DFT results

| Formula | Method | Remark | Rate per path of exchange with a surface atom (25 °C) [s⁻¹] | Rate per path of exchange with a surface atom (100 °C) [s⁻¹] | Rate per path of exchange with a surface atom (250 °C) [s⁻¹] | Rate per path of exchange with a surface atom (400 °C) [s⁻¹] |
|---|---|---|---|---|---|---|
| single iron atom on the (100) face of rhodium | transition-state theory on r2SCAN+rVV10 | this method missed its lab check on barriers; the program warned about an electronic state; the prefactor is assumed, and may be tenfold off | 4.4e-11 | 1.8e-06 | 0.32 | 260 |
| a single Rh adatom on Au(100) | transition-state theory on RPBE with r2SCAN+rVV10's prefactor | the same calculation in r2SCAN+rVV10 missed its lab check on barriers; the adatom is metastable, as it's lower once it enters or rearranges the surface; functionals disagree on its spin; the prefactor is assumed, and may be tenfold off | 2.4e+09 | 1.1e+10 | 5.6e+10 | 1.4e+11 |
| a single Al adatom on Al(111) with Ag in a quarter of its top layer | transition-state theory on RPBE with r2SCAN+rVV10's prefactor | not checked against measurements; the added element's arrangement is assumed; the prefactor is assumed, and may be tenfold off | 2.4e+07 | 2.7e+08 | 4.4e+09 | 2.1e+10 |
| individual Ti adatom on Cu(100) at +1.5% (tensile) in-plane biaxial strain | transition-state theory on r2SCAN+rVV10 | not checked against measurements; the prefactor is assumed, and may be tenfold off | 5.7 | 1300 | 670000 | 2.1e+07 |